DFT results

At the r²SCAN on HSE06 geometries level, the complex formed by tungsten incorporated on the indium sublattice and a zinc antisite on the gallium site in monoclinic IGZO in P2/m (Ga and Zn ordered in rows, charge 0, spin 1, on the In site with 6 O at a mean 2.19 Å, about Cs symmetry) (remark: sensitive to the k-mesh) shows a total spin population on the Ga atoms of 0.01 electrons, a total spin population on the In atoms of 0.09 electrons, a total spin population on the O atoms of 0.41 electrons, a total spin population on the W atoms of 1.48 electrons and a total spin population on the Zn atoms of 0.01 electrons.

At the PBEsol on HSE06 geometries level, the complex formed by gallium incorporated on the zirconium sublattice and nitrogen incorporated on the oxygen sublattice in monoclinic zirconia in P2₁/c (charge -1, spin 1/2, on the O site with 3 Zr at a mean 2.09 Å, about C1 symmetry) (remark: this charge is never the stable one) shows a total spin population on the Ga atoms of 0.00 electrons, a total spin population on the N atoms of 0.82 electrons, a total spin population on the O atoms of 0.18 electrons and a total spin population on the Zr atoms of 0.00 electrons.

At the r²SCAN on HSE06 geometries level, the complex formed by tin incorporated on the gallium sublattice and zinc incorporated on the gallium sublattice in β-gallium oxide (charge +1, spin 1/2, on the Ga site with 4 O at a mean 1.84 Å and the Ga site with 6 O at a mean 2.00 Å, about Cs symmetry) shows a total spin population on the Ga atoms of -0.02 electrons, a total spin population on the O atoms of 0.98 electrons, a total spin population on the Sn atoms of 0.00 electrons and a total spin population on the Zn atoms of 0.04 electrons.

According to PBEsol on HSE06 geometries, the complex formed by gallium incorporated on the tin sublattice and a missing oxygen atom in cassiterite (tin dioxide) (charge +2, spin 1/2, about Cs symmetry) has a total spin population on the Ga atoms of -0.01 electrons, a total spin population on the O atoms of 1.03 electrons and a total spin population on the Sn atoms of -0.03 electrons.

At the PBEsol on HSE06 geometries level, Ga on Si's site next to interstitial H in zinc-blende SiGe in F-43m (an ordered alloy, charge -1, spin 1/2, about Cs symmetry) (remark: this charge is never the stable one; probably depends on the cell's size) shows a total spin population on the Ga atoms of 0.01 electrons, a total spin population on the Ge atoms of 0.36 electrons, a total spin population on the H atoms of 0.04 electrons and a total spin population on the Si atoms of 0.60 electrons.

According to r²SCAN on HSE06 geometries, the complex formed by substitutional gallium and manganese in an interstitial position in silicon-I (charge 0, spin 2, about Cs symmetry) has a total spin population on the Ga atoms of 0.06 electrons, a total spin population on the Mn atoms of 3.62 electrons and a total spin population on the Si atoms of 0.33 electrons.